CdZnSSe in No. 156 / PBEsol / electron effective mass m* 0.09 m0
In3GaTe2S2 in No. 156, biaxial ε_∥ = +0.75%, (0001) plane / r²SCAN+D3(BJ) / electron effective mass m* 0.14 m0
magnesium zinc tin oxide MgZnSn2O6 in No. 146, biaxial ε_∥ = +1.2%, (0001) plane / PBE+D3 / electron effective mass m* 0.21 m0
HfSiC2 in No. 156, under uniaxial strain of +2% in the [0001] direction / AM05 / electron effective mass m* 0.37 m0
beta-NaS in P63/mmc, at 4 GPa / PBEsol / electron effective mass m* 0.51 m0
scandium indium nitride Sc4In3N7 in No. 12 / PBEsol / electron effective mass m* 0.52 m0
magnesium lanthanum oxide MgLa2O4 in No. 139, under biaxial strain of +1.6% in the (001) plane, other dimensions fixed / PBEsol / electron effective mass m* 0.56 m0
HfGeSi2O8 in No. 119, under biaxial strain of -3% in the (001) plane, other dimensions fixed / PBEsol / electron effective mass m* 0.40 m0
lead tin titanium oxide Pb2SnTiO6 in No. 123 / PBE (remark: doubtful) / electron effective mass m* 0.72 m0
ordered In0.75Ga0.25Te in No. 156, biaxial ε_∥ = -3%, (0001) plane / PBE+D3(BJ) / electron effective mass m* 0.31 m0
CsRbPdIBr5 in No. 44 / rSCAN (remark: doubtful) / electron effective mass m* 0.49 m0
Pb3Ge2Te5 in No. 166, biaxial ε_∥ = +2%, (10-10) plane / PBEsol (remark: doubtful: the gap is so narrow that the bands may be inverted) / electron effective mass m* 0.11 m0
B3P2As in No. 119, under uniaxial strain of -1% in the [100] direction / r2SCAN (remark: doubtful) / electron effective mass m* 0.32 m0
SnPtS2Se2 in No. 10 / PBE+D3(BJ) (remark: doubtful: the gap is so narrow that the bands may be inverted) / electron effective mass m* 0.61 m0
Ni3SO6 in No. 146 / PBEsol / electron effective mass m* 1.80 m0
Zr3TiO8 in Amm2, -1.5% uniaxial strain along [100] / optB88-vdW / electron effective mass m* 2.40 m0
Cs2Pb2Br3I3 in No. 47 / PBE / electron effective mass m* 0.19 m0
HfZrO4 in Pc / SCAN (remark: doubtful) / electron effective mass m* 2.19 m0
InAlO3 in R3c / PBEsol / electron effective mass m* 0.28 m0
Pb2ZrTiO6 in P4/mmm, at 4.5 GPa / PBE (remark: doubtful) / electron effective mass m* 0.73 m0
ordered MoSe1.5Te0.5 in No. 156, biaxial ε_∥ = -1.2%, (0001) plane / PBE / electron effective mass m* 0.48 m0
In2Ga3AlP6 in Cm / PBEsol / electron effective mass m* 0.21 m0
lithium scandium yttrium sulfide Li2ScYS4 in No. 12 / LDA (remark: doubtful) / electron effective mass m* 0.52 m0
ordered Cd0.5Mg0.5Se in No. 8, with the lattice vectors of CdMnSe2 / PBEsol / electron effective mass m* 0.13 m0
indium gallium aluminum phosphide InGaAl2P4 in No. 160, under uniaxial strain of -1.5% in the [0001] direction / LDA (remark: doubtful) / electron effective mass m* 0.16 m0
ordered Sc0.8In0.2N in No. 12 / PBEsol / electron effective mass m* 0.41 m0
NaCl-type strontium monosulfide / PBEsol / electron effective mass m* 0.40 m0
CsCu2Br3 in Cmcm, +0.5% uniaxial strain along [010] / PBE+D3(BJ) / electron effective mass m* 0.33 m0
ordered AlAs0.5Sb0.5 in No. 156 / PBE+D3(BJ) / electron effective mass m* 0.20 m0
Cs2Pt3S2Se2 in Fmm2 / RPBE (remark: doubtful) / electron effective mass m* 1.05 m0
CuAu-ordered GaAlAs2 in P-4m2, -3% uniaxial strain along [100] / r²SCAN+D4 / electron effective mass m* 0.16 m0
4H-zinc monosulfide in No. 186 / LDA / electron effective mass m* 0.17 m0 [observed: ZnS (phase not stated): electron mass = 0.28 m_e (300 K)]